Compound; System; Functional; Remark; Result
low-density a-InGaZnO₄ model with ρ = 5.53 g·cm⁻³; In atom (bonded to 5 O at 2.03 to 2.40 Å), quenched, defect-free, sample ID 1; HSE06 on r²SCAN geometries; "such values missed their lab check, which had only other elements; a learned potential made the glass; the sign means little, as η is near 1"; quadrupole coupling constant C_Q of ¹¹⁵In 268 MHz
clean Ru(0001) surface; "reaction [C2F3O2]* + Ru(EtCp)2 → EtCp* + [C2F3O2]Ru(EtCp)* (Ru(EtCp)2 = bis(ethylcyclopentadienyl)ruthenium) at a full inhibitor layer of CF3COOH (bound by CF3COOH → C2O2F3* + ½ H2; 6.3 per nm²), 1.57 nm² surface unit cell"; r²SCAN+rVV10; "not checked against measurements; a structure isn't fully relaxed; a surface atom is drawn up, over an unknown barrier; from a constrained structure, not a true saddle; its electronic state is in doubt"; "ETS relative to the separated reactants 8.71 eV; activation energy from the adsorbed state 9.55 eV"
alpha-quartz silicon dioxide; Au interstitial (Auᵢ), charge 0, spin 1/2, about C1 symmetry, nucleus: O with 2 Si at 1.61 to 1.62 Å, 3.1 Å from the atom with the most spin; DFT-HSE06; this charge is never the stable one; l = 1 component of the spin population in the atom's PAW sphere 0.008 electrons
initially bare Si(100), with buckled dimers (p(2×2)), then modified (added HCl: 6.8 per nm²); recoil ejection of SiCl3 from the surface, kick along the outward normal to the group SiCl3 as a whole, which has 1 Si-Si bond to the surface and whose Si lies 1.03 Å below the highest atom, 1.18 nm² cell at 0 K, one trajectory after a recoil of 4.343 eV; r²SCAN molecular dynamics; -; "magnetic moment enclosed by the atom-centred spheres of the SiCl₃ at a simulation time of 22.79 fs 0.00 Bohr magnetons; magnetic moment enclosed by the atom-centred spheres of the SiCl₃ at a simulation time of 44.79 fs 0.00 Bohr magnetons; magnetic moment enclosed by the atom-centred spheres of the SiCl₃ at a simulation time of 73.39 fs 0.00 Bohr magnetons; magnetic moment enclosed by the atom-centred spheres of the SiCl₃ at a simulation time of 112.99 fs 0.00 Bohr magnetons; magnetic moment enclosed by the atom-centred spheres of the SiCl₃ at a simulation time of 200.99 fs 0.52 Bohr magnetons"